We ran r²SCAN on an O atom (neighbours Ga at 1.92 Å (which has 4 O), Zn at 1.94 Å (4 O), Ga at 2.00 Å (4 O), Ga at 2.18 Å (5 O); 2.53 Å from the defect) at interstitial H (charge 0; as H on metal; nearest metals Zn at 1.8 Å, Zn at 2.1 Å, In at 2.6 Å, Zn at 2.8 Å and In at 3.1 Å) in amorphous InGaZnO4 generated with a cooling rate of 3 K/ps (remark: a learned potential made the glass; the structure isn't a minimum in HSE06; this form is never the stable one in HSE06) and found that its ¹⁷O isotropic hyperfine coupling constant is -19.9 MHz, its ¹⁷O hyperfine coupling A_xx (smallest-magnitude principal value) is -9.9 MHz, its ¹⁷O hyperfine coupling A_yy (intermediate-magnitude principal value) is -10.0 MHz and its principal ¹⁷O hyperfine coupling constant of largest magnitude is -40.0 MHz.
When an O atom (neighbours Zn at 1.90 Å (which has 4 O), Zn at 2.01 Å (4 O), Zn at 2.06 Å (5 O), In at 2.14 Å (5 O); 5.07 Å from the defect) at interstitial H (charge 0; as H on metal; nearest metals Zn at 1.7 Å, Zn at 1.7 Å, Zn at 2.8 Å, Zn at 3.0 Å and Zn at 3.1 Å) in amorphous InGaZnO_x (In/Ga/Zn molar ratio 1/3/6) is calculated with r²SCAN (remark: a learned potential made the glass; the structure isn't a minimum in HSE06; this form is never the stable one in HSE06), the ¹⁷O isotropic hyperfine coupling constant is -13.2 MHz, the ¹⁷O hyperfine coupling A_xx (smallest-magnitude principal value) is 3.2 MHz, the ¹⁷O hyperfine coupling A_yy (intermediate-magnitude principal value) is 3.5 MHz and the principal ¹⁷O hyperfine coupling constant of largest magnitude is -46.2 MHz.
We ran r²SCAN on an O atom (neighbours Ga at 1.93 Å (which has 4 O), Ga at 1.96 Å (3 O), Zn at 2.20 Å (5 O), In at 2.29 Å (6 O); 2.67 Å from the defect) at an O vacancy (charge +1; the missing O was bonded to 1 In, 1 Ga and 1 Zn; nearest metals Ga at 1.9 Å, Zn at 2.0 Å, In at 2.9 Å, Ga at 3.1 Å and Ga at 3.2 Å) in amorphous In-Ga-Zn oxide (In:Ga:Zn = 1:2:1) (remark: not checked against measurements; a learned potential made the glass; this form is never the stable one in HSE06) and found that its ¹⁷O isotropic hyperfine coupling constant is -51.1 MHz, its ¹⁷O hyperfine coupling A_xx (smallest-magnitude principal value) is -38.4 MHz, its ¹⁷O hyperfine coupling A_yy (intermediate-magnitude principal value) is -38.4 MHz and its principal ¹⁷O hyperfine coupling constant of largest magnitude is -76.3 MHz.
We ran r²SCAN on an O atom (neighbours Ga at 1.83 Å (which has 3 O), Ga at 1.86 Å (4 O), Zn at 1.94 Å (4 O); 5.49 Å from the defect) at an O vacancy holding one H (charge 0; as H on metal; the missing O was bonded to 3 Ga; nearest metals Ga at 1.8 Å, Ga at 1.9 Å, Ga at 2.3 Å, Zn at 3.1 Å and Zn at 3.2 Å) in gallium zinc oxide (amorphous, 1 Ga per 1 Zn) (remark: not checked against measurements; a learned potential made the glass; this form is never the stable one in HSE06) and found that its ¹⁷O isotropic hyperfine coupling constant is -42.5 MHz, its ¹⁷O hyperfine coupling A_xx (smallest-magnitude principal value) is -24.1 MHz, its ¹⁷O hyperfine coupling A_yy (intermediate-magnitude principal value) is -24.3 MHz and its principal ¹⁷O hyperfine coupling constant of largest magnitude is -79.2 MHz.
We ran r²SCAN on an O atom (neighbours Zn at 2.06 Å (which has 4 O), Zn at 2.15 Å (5 O), In at 2.18 Å (6 O), In at 2.28 Å (5 O); 2.84 Å from the defect) at an O vacancy (charge +1; the missing O was bonded to 2 In and 1 Zn; nearest metals In at 1.9 Å, In at 2.0 Å, Zn at 2.1 Å, Zn at 3.4 Å and Zn at 3.4 Å) in indium zinc oxide (amorphous, 1 In per 1 Zn) (remark: not checked against measurements; a learned potential made the glass; it may ionize in a larger cell; this form is never the stable one in HSE06) and found that its ¹⁷O isotropic hyperfine coupling constant is -73.0 MHz, its ¹⁷O hyperfine coupling A_xx (smallest-magnitude principal value) is -60.0 MHz, its ¹⁷O hyperfine coupling A_yy (intermediate-magnitude principal value) is -61.0 MHz and its principal ¹⁷O hyperfine coupling constant of largest magnitude is -97.0 MHz.
When an O atom (neighbours Ga at 1.86 Å (which has 4 O), Ga at 1.86 Å (3 O), Ga at 1.90 Å (4 O); 3.14 Å from the defect) at an O vacancy holding one H (charge 0; as H on metal; the missing O was bonded to 3 Ga; nearest metals Ga at 1.6 Å, Ga at 1.8 Å, Ga at 2.0 Å, Ga at 3.2 Å and Ga at 3.4 Å) in a-Ga2O3 is calculated with LAK on r2SCAN geometries (remark: not checked against measurements; a learned potential made the glass; this form is never the stable one in HSE06), the ¹⁷O isotropic hyperfine coupling constant is -63.9 MHz, the ¹⁷O hyperfine coupling A_xx (smallest-magnitude principal value) is -55.0 MHz, the ¹⁷O hyperfine coupling A_yy (intermediate-magnitude principal value) is -55.4 MHz and the principal ¹⁷O hyperfine coupling constant of largest magnitude is -81.4 MHz.
When an O atom (neighbours Zn at 1.98 Å (which has 3 O), Zn at 2.01 Å (4 O), In at 2.11 Å (4 O), Zn at 2.14 Å (5 O); 2.71 Å from the defect) at an O vacancy (charge +1; the missing O was bonded to 1 In and 4 Zn; nearest metals Zn at 2.0 Å, Zn at 2.0 Å, Zn at 2.0 Å, In at 2.5 Å and Zn at 2.7 Å) in amorphous In-Zn oxide (In:Zn = 1:5) is calculated with LAK on r2SCAN geometries (remark: not checked against measurements; a learned potential made the glass; it may ionize in a larger cell; this form is never the stable one in HSE06), the ¹⁷O isotropic hyperfine coupling constant is -20.8 MHz, the ¹⁷O hyperfine coupling A_xx (smallest-magnitude principal value) is -13.9 MHz, the ¹⁷O hyperfine coupling A_yy (intermediate-magnitude principal value) is -14.1 MHz and the principal ¹⁷O hyperfine coupling constant of largest magnitude is -34.3 MHz.
We ran LAK on r2SCAN geometries on an O atom (neighbours Zn at 1.95 Å (which has 4 O), Zn at 2.03 Å (4 O), Zn at 2.04 Å (3 O), Zn at 2.19 Å (5 O); 2.46 Å from the defect) with the most spin in its sphere at interstitial H (charge 0; as H on metal; nearest metals Zn at 1.7 Å, Zn at 1.8 Å, Zn at 2.1 Å, Ga at 3.3 Å and Ga at 3.5 Å) in gallium zinc oxide (amorphous, 2 Ga per 1 Zn) (remark: a learned potential made the glass; this form is never the stable one in HSE06) and found that its ¹⁷O isotropic hyperfine coupling constant is -39.0 MHz, its ¹⁷O hyperfine coupling A_xx (smallest-magnitude principal value) is 3.0 MHz, its ¹⁷O hyperfine coupling A_yy (intermediate-magnitude principal value) is 3.0 MHz and its principal ¹⁷O hyperfine coupling constant of largest magnitude is -123 MHz.
We ran LAK on r2SCAN geometries on an O atom (neighbours Ga at 1.81 Å (which has 4 O), Ga at 1.82 Å (3 O), In at 2.20 Å (6 O); 2.49 Å from the defect) at an O vacancy (charge +1; the missing O was bonded to 1 In and 2 Ga; nearest metals Ga at 1.8 Å, Ga at 1.9 Å, In at 2.7 Å, Zn at 3.4 Å and In at 3.5 Å) in amorphous InGaZnO_x (In/Ga/Zn molar ratio 1/3/2) (remark: not checked against measurements; a learned potential made the glass; this form is never the stable one in HSE06) and found that its ¹⁷O isotropic hyperfine coupling constant is -43.5 MHz, its ¹⁷O hyperfine coupling A_xx (smallest-magnitude principal value) is -32.4 MHz, its ¹⁷O hyperfine coupling A_yy (intermediate-magnitude principal value) is -32.6 MHz and its principal ¹⁷O hyperfine coupling constant of largest magnitude is -65.5 MHz.
We ran LAK on r2SCAN geometries on an O atom (neighbours Zn at 2.02 Å (which has 5 O), In at 2.15 Å (6 O), In at 2.22 Å (6 O), In at 2.22 Å (6 O); 2.43 Å from the defect) at interstitial H (charge 0; as H on metal; nearest metals Zn at 1.7 Å, In at 2.7 Å, In at 2.9 Å, Zn at 2.9 Å and In at 3.5 Å) in amorphous InGaZnO_x (In/Ga/Zn molar ratio 5/1/3) (remark: a learned potential made the glass; the structure isn't a minimum in HSE06; this form is never the stable one in HSE06) and found that its ¹⁷O isotropic hyperfine coupling constant is -48.7 MHz, its ¹⁷O hyperfine coupling A_xx (smallest-magnitude principal value) is -30.2 MHz, its ¹⁷O hyperfine coupling A_yy (intermediate-magnitude principal value) is -30.6 MHz and its principal ¹⁷O hyperfine coupling constant of largest magnitude is -85.3 MHz.
When an O atom (neighbours Zn at 1.94 Å (which has 3 O), Zn at 1.98 Å (4 O), Zn at 2.01 Å (4 O), Zn at 2.04 Å (4 O); 2.43 Å from the defect) at an O vacancy holding two H (charge +1; as two H on metals; the missing O was bonded to 2 Ga and 1 Zn; nearest metals Ga at 1.7 Å, Zn at 1.8 Å, Ga at 2.9 Å, Zn at 3.5 Å and Zn at 3.5 Å) in gallium zinc oxide (amorphous, 1 Ga per 5 Zn) is calculated with r²SCAN (remark: a learned potential made the glass; this form is never the stable one in HSE06), the ¹⁷O isotropic hyperfine coupling constant is -40.4 MHz, the ¹⁷O hyperfine coupling A_xx (smallest-magnitude principal value) is -19.3 MHz, the ¹⁷O hyperfine coupling A_yy (intermediate-magnitude principal value) is -19.4 MHz and the principal ¹⁷O hyperfine coupling constant of largest magnitude is -82.4 MHz.
When an O atom (neighbours Zn at 1.88 Å (which has 4 O), Zn at 1.90 Å (4 O), In at 2.04 Å (3 O); 3.71 Å from the defect) at an O vacancy (charge +1; the missing O was bonded to 1 In and 2 Zn; nearest metals In at 1.7 Å, Zn at 2.1 Å, Zn at 2.7 Å, In at 3.6 Å and In at 3.6 Å) in indium zinc oxide (amorphous, 5 In per 1 Zn) is calculated with HSE06 on r2SCAN geometries (remark: not checked against measurements; a learned potential made the glass; this form is never the stable one in HSE06), the ¹⁷O isotropic hyperfine coupling constant is -25.1 MHz, the ¹⁷O hyperfine coupling A_xx (smallest-magnitude principal value) is -14.4 MHz, the ¹⁷O hyperfine coupling A_yy (intermediate-magnitude principal value) is -14.9 MHz and the principal ¹⁷O hyperfine coupling constant of largest magnitude is -46.1 MHz.
When an O atom (neighbours Ga at 1.85 Å (which has 3 O), Zn at 1.92 Å (4 O), In at 2.13 Å (5 O); 3.26 Å from the defect) at an O vacancy holding two H (charge +1; as H2; the missing O was bonded to 2 In, 1 Ga and 1 Zn; nearest metals Ga at 2.0 Å, Zn at 2.6 Å, In at 2.8 Å, In at 3.1 Å and In at 3.6 Å) in amorphous InGaZnO_x (In/Ga/Zn molar ratio 3/2/1) is calculated with HSE06 on r2SCAN geometries (remark: not checked against measurements; a learned potential made the glass; it may ionize in a larger cell; this form is never the stable one in HSE06), the ¹⁷O isotropic hyperfine coupling constant is -100 MHz, the ¹⁷O hyperfine coupling A_xx (smallest-magnitude principal value) is -89.0 MHz, the ¹⁷O hyperfine coupling A_yy (intermediate-magnitude principal value) is -89.0 MHz and the principal ¹⁷O hyperfine coupling constant of largest magnitude is -121 MHz.
We ran LAK on r2SCAN geometries on an O atom (neighbours Ga at 1.88 Å (which has 4 O), In at 2.11 Å (6 O), In at 2.12 Å (6 O); 2.48 Å from the defect) at an O vacancy (charge +1; the missing O was bonded to 1 In, 2 Ga and 1 Zn; nearest metals Ga at 1.8 Å, Ga at 1.9 Å, In at 2.2 Å, Zn at 2.2 Å and In at 3.7 Å) in amorphous InGaZnO_x (In/Ga/Zn molar ratio 2/1/1) (remark: not checked against measurements; a learned potential made the glass; this form is never the stable one in HSE06) and found that its ¹⁷O isotropic hyperfine coupling constant is -66.5 MHz, its ¹⁷O hyperfine coupling A_xx (smallest-magnitude principal value) is -54.4 MHz, its ¹⁷O hyperfine coupling A_yy (intermediate-magnitude principal value) is -54.7 MHz and its principal ¹⁷O hyperfine coupling constant of largest magnitude is -90.3 MHz.
We ran r²SCAN on an O atom (neighbours Zn at 1.94 Å (which has 3 O), Zn at 2.06 Å (4 O), In at 2.11 Å (5 O), In at 2.22 Å (5 O); 2.9 Å from the defect) at an O vacancy (charge +1; the missing O was bonded to 1 In and 3 Zn; nearest metals Zn at 1.9 Å, Zn at 2.0 Å, Zn at 2.4 Å, In at 2.6 Å and Zn at 3.1 Å) in indium zinc oxide (amorphous, 1 In per 3 Zn) (remark: not checked against measurements; a learned potential made the glass; it may ionize in a larger cell; this form is never the stable one in HSE06) and found that its ¹⁷O isotropic hyperfine coupling constant is -46.8 MHz, its ¹⁷O hyperfine coupling A_xx (smallest-magnitude principal value) is -41.0 MHz, its ¹⁷O hyperfine coupling A_yy (intermediate-magnitude principal value) is -41.4 MHz and its principal ¹⁷O hyperfine coupling constant of largest magnitude is -58.1 MHz.
When an O atom (neighbours Ga at 1.85 Å (which has 5 O), Ga at 1.86 Å (5 O), Zn at 1.99 Å (4 O); 2.82 Å from the defect) at an O vacancy (charge +1; the missing O was bonded to 2 Ga and 2 Zn; nearest metals Ga at 1.8 Å, Zn at 2.0 Å, Zn at 2.2 Å, Ga at 2.3 Å and Ga at 3.2 Å) in gallium zinc oxide (amorphous, 5 Ga per 1 Zn) is calculated with r²SCAN (remark: not checked against measurements; a learned potential made the glass; this form is never the stable one in HSE06), the ¹⁷O isotropic hyperfine coupling constant is -93.0 MHz, the ¹⁷O hyperfine coupling A_xx (smallest-magnitude principal value) is -78.0 MHz, the ¹⁷O hyperfine coupling A_yy (intermediate-magnitude principal value) is -79.0 MHz and the principal ¹⁷O hyperfine coupling constant of largest magnitude is -121 MHz.